Simulation summary

When CoNi2Al3 [P-3m1, No. 164] is calculated with r2SCAN+rVV10, the E_f is -0.59 eV atom⁻¹.
We ran TM on ScNiC2 [Amm2] and found that its E_f is -0.36 eV atom⁻¹.
We ran DFT-HSE06 on Bi2O2Se [I4/mmm, No. 139] (-0.5% [100] uniaxial strain) and found that its computed minimum direct band gap is 2.108 eV.
When Rb2CdF2Cl2 [I4/mmm] is calculated with PET-MAD-S 1.6+D3(BJ) (machine-learned potential), the E_f is -2.44 eV atom⁻¹.
We ran rMS-RPBEl on Ti2MnRu [Fm-3m, No. 225] and found that its magnetic moment per atom is 0.10 Bohr magnetons per atom.
When NaAuH2 [R-3m, No. 166] is calculated with PET-MAD-S 1.6 (machine-learned potential), the E_f is -0.20 eV atom⁻¹.
When Sc4TiNbIn6 [I4/mmm] is calculated with PET-OMat-S (machine-learned potential), the E_f is -0.31 eV atom⁻¹.
We ran rev-vdW-DF2 on ZrAuAl [P-6m2, No. 187] and found that its E_f is -0.65 eV atom⁻¹.